Calculated properties

ordered NiSe₁.₅S₀.₅ (C2/m), C2/m ordering, 42% unlike pairs by BEEF-vdW (remark: doubtful: it includes the strain energy of another functional's geometry) -> ΔEf -0.21 eV per atom
Ga₂Al₂B₃N₇ (Imm2) by SevenNet-0 (machine-learned potential) -> ΔEf -0.82 eV per atom